- Ca₂O₉Si₃Sr (No. 2): DFT-r2SCAN mean Bader basin volume (Sr) 17.6 Å³, mean Bader basin volume (Ca) 11.8 Å³, mean Bader basin volume (Si) 2.8 Å³, mean Bader basin volume (O) 15.8 Å³
- banalsite (Al₄BaNa₂O₁₆Si₄) (No. 45): DFT-r2SCAN electron density of states mass 0.48 m_e, effective density of conduction states at 300 K 8.4e+18 per cm³, distance to the next conduction band 1.85 eV, hole mass 11 m_e, hole density of states mass 8.7 m_e, effective density of valence states at 300 K 6.4e+20 per cm³
- BaLaNbO₆Zn (No. 1): DFT-r2SCAN formation energy -3.0 eV per atom
- Bi₃In₅ (No. 65): r²SCAN+rVV10 nearest neighbours (In–Bi) 3.30 Å, nearest neighbours (In–In) 3.33 Å, nearest neighbours (Bi–Bi) 3.36 Å
- BaHIS (No. 186): r²SCAN+rVV10 nearest neighbours (H–S) 1.34 Å, nearest neighbours (Ba–S) 3.12 Å, nearest neighbours (H–I) 3.35 Å
- TiW (No. 227): DFT-r2SCAN mean field temperature 336 K, Curie Weiss temperature 336 K, magnon bandwidth 538 meV
- Cu₂S₃Ti (No. 36): r²SCAN shifted to the HSE06 gap refractive index at 589 nm (along a) 5.48, refractive index at 589 nm (along b) 5.00, refractive index at 589 nm (along c) 4.78
- NaSm3Ti2Sb2O14 (C2/m): DFT-r2SCAN electron density of states mass 1.8 m_e, effective density of conduction states at 300 K 6.2e+19 per cm³, distance to the next conduction band 0.25 eV, hole mass 1.6 m_e, hole density of states mass 3.9 m_e, effective density of valence states at 300 K 1.9e+20 per cm³